Computed values

Q: What does LAK on r²SCAN geometries give for an O atom (bonded to 3 In and 1 Zn; 3.17 Å from the defect) at an O vacancy holding one H (charge +1; as H on metal; the missing O was bonded to 4 In; nearest metals In at 2.1 Å, In at 2.3 Å, In at 2.3 Å, In at 2.5 Å and Ga at 3.5 Å) in amorphous In-Ga-Zn oxide (In:Ga:Zn = 3:1:2) (remark: such values missed their lab check; a learned potential made the glass)?
A: The ¹⁷O quadrupole coupling constant (C_Q) is -1.84 MHz.

Q: What does RPA+rSE@PBEsol//r²SCAN+rVV10 give for α-cristobalite SiO<sub>2</sub>(101) with 4.9 OCH<sub>3</sub> per nm² and adsorbed H<sub>2</sub>S (non-dissociative adsorption, θ = 0.61 nm⁻²) (remark: not checked against measurements; distant slab atoms move, so it may depend on the cell's size)?
A: The adsorption energy E<sub>ads</sub> (negative = exothermic) is -0.29 eV.

Q: What does r²SCAN+rVV10 give for a shorted thin-film capacitor of wurtzite-structured Al<sub>0.67</sub>Sc<sub>0.33</sub>N(0001) with Si-terminated NiSi<sub>2</sub>(111) as top and bottom electrodes (8 cation planes thick, ordered alloy with zigzag chains of the rarer cation, fluorite-type NiSi2 strained to fit the film, abrupt single-domain model) (remark: this method missed its lab check; includes any change in the interface's bonding)?
A: The change in the interfacial barrier E<sub>C</sub> − E<sub>F</sub> on ferroelectric switching (P away from minus toward the electrode) is -0.13 eV, the change in electron Schottky barrier height on polarization reversal, scaled to a thick film (P away from minus toward the electrode) is -0.13 eV and the λ<sub>eff</sub> is -0.005 Å.

Q: What does r²SCAN+rVV10 give for Pca21-phase Hf<sub>0.5</sub>Zr<sub>0.5</sub>O<sub>2</sub> doped with 12.5% Y and 6.25% Ti (cation-site basis) and containing 3.12% compensating O vacancies (O-site basis) (zero stress, single Hf<sub>13</sub>Zr<sub>13</sub>Y<sub>4</sub>Ti<sub>2</sub>O<sub>62</sub> SQS, single domain, axis 1 ∥ long axis, axis 3 ∥ P (fluorite reference)) (remark: not checked against measurements)?
A: The piezoelectric coefficient e<sub>33</sub> is -0.68 C/m², the piezoelectric coefficient e<sub>31</sub> is -0.61 C/m², the piezoelectric coefficient e<sub>32</sub> is -0.69 C/m², the piezoelectric coefficient e<sub>15</sub> is -0.02 C/m² and the piezoelectric coefficient e<sub>24</sub> is 0.74 C/m².

Q: What does LC-ωPBE-D3(BJ)/SMD//B3LYP-D4 give for the aqueous cleavage of the Si-H bond of SiF3-H by F⁻ (3 further explicit waters, etchant at 1 mol/L, associative path) (remark: this method missed its lab check; no saddle was found, so a constrained structure stands in for it)?
A: The Gibbs free energy of the first transition state (Si-F bond formation) relative to the separated reactants at 25 °C is 32.6 kJ mol⁻¹.

Q: What does r2SCAN give for cleavage fracture on a (100) plane decorated with P_Si substitutional defects in Si (Fd-3m, No. 227) (1.69 P atoms/nm² (1 per 4 primitive surface cells), charge-neutral supercell, cleaved between atomic layers 1.36 Å apart)?
A: The unrelaxed W<sub>sep</sub> at large separation is 4.388 J m⁻².

Task: estimate the r2SCAN result for polar orthorhombic (Pca21) Hf0.5Zr0.5O2 ((111) film at +1% biaxial strain, one quasi-random Hf16Zr16O64 cell, single domain, axis 1 the long one and 3 along the polarization as counted from fluorite) (remark: not checked against measurements).
Answer: C11 334 GPa, C22 394 GPa, C33 389 GPa, C23 123 GPa, C13 91 GPa and C12 123 GPa

Task: estimate the PBE0-D3(BJ)//ωB97X-D3(BJ) result for gaseous CHF2CF2CH2F (name: 1,1,2,2,3-pentafluoropropane).
Answer: vertical ionisation energy (VIE) 12.04 eV and adiabatic ionization energy 11.02 eV